compound & symmetry & theory & result \\
\hline
C$_{15}$H$_{10}$CsNO$_{5}$ & P2$_{1}$, no. 4 & r2SCAN with spin–orbit coupling & valence spin splitting 1 meV; conduction spin splitting 0.00 meV \\
AgYS$_{2}$ & P$\bar{4}$2$_{1}$m, no. 113 & r2SCAN with spin–orbit coupling & valence spin splitting 0.00 meV; conduction spin splitting 0.00 meV \\
Tl$_{2}$FrCl$_{3}$ & I4/mmm, no. 139 & r2SCAN with spin–orbit coupling & valence spin splitting 0.00 meV; valence spin splitting coefficient α 0.00 eV Å; conduction spin splitting 0.00 meV; conduction spin splitting coefficient α 0.00 eV Å \\
CaHfO$_{3}$ (calcium hafnate) & Imma, no. 74 & r2SCAN with spin–orbit coupling & valence spin splitting 0.00 meV; valence spin splitting coefficient α 0.00 eV Å; conduction spin splitting 0.00 meV; conduction spin splitting coefficient α 0.00 eV Å \\